DFT results

| formula | symmetry | system | theory | remark | result |
|---|---|---|---|---|---|
| Fe3CoPd12 | P4/mmm | - | r2SCAN | - | nearest neighbours (Pd–Pd) 2.72 Å |
| Yb2CsF7 | Cmmm, no. 65 | - | r2SCAN | - | net moment 0.20 μB per atom |
| Ir2Ni8Co | C2/m, no. 12 | Ir-193 Moessbauer spectrometry | r2SCAN | - | quadrupole splitting (Ir) -0.45 mm/s; field gradient Vzz (Ir) -2.60 ×10²¹ V/m²; field gradient's asymmetry (Ir) 0.92 |
| NaNdTiO4 | P4/nmm | Co on Ti's site, in the growth that favours it most | r2SCAN with HSE06 band edges | further charges may be stable; The perfect crystal gains by a distortion that a defect or a carrier set off in another calculation, so it is probably unstable at 0 K, and these numbers are for the undistorted form | formation energy with Fermi level in mid gap 0.79 eV |